DFT results

Within HSE06, the point defect Fe_Si in glassy Si4N2O5 (site-to-site average) (remark: this method failed its lab check in oxides; a learned potential made the glass; HSE06 spreads holes too much in silica) is found to have a transition level above valence band (0/-1) of 0.97 eV, a transition level below conduction band (0/-1) of 4.48 eV, a transition level above valence band (-1/-2) of 4.33 eV and a transition level below conduction band (-1/-2) of 1.12 eV.